{"formula": "a-InGaZnO (In:Ga:Zn = 2:1:3)", "case": "O atom (bonded to 3 In and 1 Zn; 2.77 Å from the defect) at an O vacancy (charge 0; the missing O was bonded to 2 In and 2 Zn; nearest metals Zn at 1.4 Å, In at 1.8 Å, Zn at 1.9 Å, In at 2.5 Å and In at 3.5 Å)", "xc": "HSE06 on r2SCAN geometries", "remark": "such values missed their lab check; a learned potential made the glass", "¹⁷O quadrupole coupling constant (C_Q) [MHz]": 3.21}
{"formula": "reaction Rh(EtCp)(CO)2* → Rh(cyclo[C(CHCH3)CHCHCHCH])(CO)2* + H* on Rh(111) precovered with 10.2 O per nm²", "case": "supercell area of 1.57 nm²", "xc": "RPBE//rev-vdW-DF2", "remark": "the barrier may be far too high, as the path may not begin at the reactant's lowest pose", "transition-state level on the energy profile, with the gas-phase reactant as zero [eV]": 1.95, "ΔE_TS relative to the clean surface (gas-phase reference for both) [eV]": 2.47}